First-principles data

HSE06 on r²SCAN geometries predicts that an O atom (bonded to 1 In, 1 Ga and 1 Zn; 3.53 Å from the defect) at an O vacancy holding one H (charge -1; as H on metal; the missing O was bonded to 1 In and 3 Zn; nearest metals In at 1.4 Å, Zn at 2.2 Å, Zn at 2.4 Å, Zn at 3.0 Å and In at 3.2 Å) in InGaZnO$_4$ (amorphous) (remark: such values missed their lab check; a learned potential made the glass; metals trap two of the electrons, and in HSE06 such forms are almost never as stable as charge +1; includes a lasting rearrangement of the glass) has a ¹⁷O quadrupole coupling C_Q (eQV_zz/h) of 4.20 MHz.